GaCuY₂ [P4/mmm], (110) surface, t_film = 4.9 Å by PBEsol -> surface formation energy 1.16 J/m²
AuHf₄GeN₂ [P-6m2] by r2SCAN+SOC -> D(E) averaged from about 0.4 eV below to about 0.4 eV above EF 0.366 states/eV per atom